- orthorhombic SbSc2Sn [#63]: DFT-r2SCAN shear modulus G 36.9 GPa, Young's modulus 94.5 GPa, Poisson ratio 0.28, ρ 5.56 g/cm^3, bulk modulus 71.4 GPa, universal anisotropic index 1.5
- trigonal Ca3Ir8La [#156]: DFT-r2SCAN shear modulus G 73.7 GPa, Young's modulus 195 GPa, Poisson ratio 0.32, ρ 13.7 g/cm^3, bulk modulus 183 GPa, universal anisotropic index 0.27
- tetragonal IrNbRu2 [#123]: DFT-r2SCAN shear modulus G 157 GPa, Young's modulus 402 GPa, Poisson ratio 0.28, ρ 13.9 g/cm^3, bulk modulus 306 GPa, universal anisotropic index 0.85
- Y3Pd7Si4 [C2/m]: DFT-r2SCAN shear modulus G 59.3 GPa, Young's modulus 155 GPa, Poisson ratio 0.31, ρ 7.84 g/cm^3, bulk modulus 137 GPa, universal anisotropic index 0.22